First-principles data

When Ti on Hf's site next to a vacancy of O in HfO2 (Pca21) is calculated with PBE0, the Eb for Ti_Hf⁰ + V_O²⁺ → (Ti_Hf–V_O)²⁺ (positive = bound) is 0.69 eV, the Eb for Ti_Hf⁻ + V_O²⁺ → (Ti_Hf–V_O)⁺ (positive = bound) is 1.03 eV, the Eb for Ti_Hf⁻ + V_O⁰ → (Ti_Hf–V_O)⁻ (positive = bound) is 0.20 eV, the Eb for Ti_Hf²⁻ + V_O⁰ → (Ti_Hf–V_O)²⁻ (positive = bound) is 0.25 eV and the Eb for Ti_Hf²⁻ + V_O²⁻ → (Ti_Hf–V_O)⁴⁻ (positive = bound) is -0.11 eV.